crystal, space group, case, theory, remark, result
monoclinic Hf₄S₇Se, "Cm, no. 8", "nanosheet, layer count 2", r²SCAN+D3(BJ), doubtful, electron effective mass m* 0.45 mₑ
monoclinic Bi₂CdRa₂, "C2/c, no. 15", "In-for-Cd substitution (InCd), 1 in every 6 substituted", PET-MAD-S 1.6 (machine-learned potential), -, energy of substitution 0.3 eV
monoclinic ZrTaS₄, "P2/m, no. 10", "neutral missing Zr atom (VZr), 24-atom supercell, referenced to the pure elements", MACE-MPA-0 (machine-learned potential), doubtful: it includes the strain energy of another functional's geometry, ΔEf 5.5 eV
rhombohedral In₆AuAg₂Ni₃Pd₃, "R3, no. 146", -, PET-OMat-S (machine-learned potential), -, Hill-averaged shear modulus GH 28.28 GPa; polycrystalline Young's modulus (Hill) 77.30 GPa; highest phonon frequency at q = 0 for the cell used in the calculation 224.7 cm⁻¹; mixing enthalpy with respect to P3m1 PdNiAuIn₂ and P3m1 PdNiAgIn₂ 1.019 meV per atom; Poisson's ratio from the Hill-averaged bulk and shear moduli 0.366; aggregate compressional wave velocity VP 3.767 km s⁻¹